| Compound | Symmetry | Case | Functional | Remark | Electron affinity [eV] |
|---|---|---|---|---|---|
| rhombohedral NaDySe2(11-20) slab | #166 | 4.1 Å thick layer | PBEsol | - | 4.85 |
| rhombohedral Mg2Pb3S3Se2(11-20) slab | #160 | 4.0 Å thick layer | PBEsol | - | 2.92 |
| rhombohedral TiSnPtS6 | #146 | nanosheet, thickness of 3 layers | LDA | doubtful: the cells may differ in a second way, such as a distortion that only some of them made, so their differences needn't come from the stated change | 5.97 |
| SrO4Cl2 | - | nanosheet | SCAN | - | 1.65 |
| tetragonal CdZn2SeTe2(100) slab | #119 | 4.3 Å thick layer | r2SCAN | - | 3.28 |
| orthorhombic GaAl2B2N5(010) slab | #44 | 21.4 Å thick layer | sX-LDA | - | 2.06 |
| Mg2C3 | C2/m | (100) surface, 14.0 Å film | r2SCAN+D3(BJ) | - | 3.00 |
| monoclinic HfSn2PtSe8 | #8 | nanosheet, 1L nanosheet | HSE06+D3 | - | 4.64 |